{"formula": "gaseous Zr(NEt2)4", "xc": "PBE0-D3(BJ)", "μ [D]": 0.60, "HOMO energy level [eV]": -5.50, "calculated E_gap (HOMO-LUMO) [eV]": 5.26, "zero-point vibrational energy (ZPVE) [kJ/mol]": 1451.2, "standard molar entropy at 298 K [J/(mol K)]": 814, "strongest IR band position (harmonic) [1/cm]": 3120}
{"formula": "gaseous PI", "xc": "PBE0-D3(BJ)", "μ [D]": 0.07, "HOMO energy level [eV]": -6.71, "calculated E_gap (HOMO-LUMO) [eV]": 3.69, "zero-point vibrational energy (ZPVE) [kJ/mol]": 2.3, "standard molar entropy at 298 K [J/(mol K)]": 256, "strongest IR band position (harmonic) [1/cm]": 382}
{"formula": "gaseous [Sn(NEt2)2]2", "xc": "PBE0-D3(BJ)", "μ [D]": 0.22, "HOMO energy level [eV]": -5.14, "calculated E_gap (HOMO-LUMO) [eV]": 4.56, "zero-point vibrational energy (ZPVE) [kJ/mol]": 1460.8, "standard molar entropy at 298 K [J/(mol K)]": 827, "strongest IR band position (harmonic) [1/cm]": 3118}
{"formula": "isolated B⁰–Cr⁰ atom pair", "case": "lowest electronic state found, positive if the Cr end is positive", "xc": "scalar-relativistic r2SCAN", "electric dipole moment μ(r = 0.35 Å) [D]": 2.00, "electric dipole moment μ(r = 0.4 Å) [D]": 1.70, "electric dipole moment μ(r = 0.45 Å) [D]": 1.53, "electric dipole moment μ(r = 0.5 Å) [D]": 1.54, "electric dipole moment μ(r = 0.6 Å) [D]": -3.04, "electric dipole moment μ(r = 0.7 Å) [D]": -2.87}
{"formula": "isolated Cr⁰–Rh⁰ atom pair", "case": "lowest electronic state found, positive if the Rh end is positive", "xc": "scalar-relativistic r2SCAN", "electric dipole moment μ(r = 0.6 Å) [D]": -2.06, "electric dipole moment μ(r = 0.7 Å) [D]": -1.66, "electric dipole moment μ(r = 0.8 Å) [D]": -1.58, "electric dipole moment μ(r = 0.9 Å) [D]": -1.64, "electric dipole moment μ(r = 1 Å) [D]": -2.08, "electric dipole moment μ(r = 1.1 Å) [D]": -1.79}
{"formula": "gaseous Ga(O2CH)2", "case": "name: bis(formato)gallium", "xc": "ωB97M-V without VV10//ωB97X-D3(BJ)", "dipole moment μ [D]": 0.40}
{"formula": "gaseous AgCl(py)", "case": "py: pyridine", "xc": "PBE0-D3(BJ)", "μ [D]": 11.28, "HOMO energy level [eV]": -6.67, "calculated E_gap (HOMO-LUMO) [eV]": 4.39, "zero-point vibrational energy (ZPVE) [kJ/mol]": 241.6, "standard molar entropy at 298 K [J/(mol K)]": 380, "strongest IR band position (harmonic) [1/cm]": 718}
{"formula": "gaseous [SbI3]2", "xc": "PBE0-D3(BJ)", "μ [D]": 1.49, "HOMO energy level [eV]": -7.37, "calculated E_gap (HOMO-LUMO) [eV]": 4.44, "zero-point vibrational energy (ZPVE) [kJ/mol]": 10.2, "standard molar entropy at 298 K [J/(mol K)]": 604, "strongest IR band position (harmonic) [1/cm]": 188}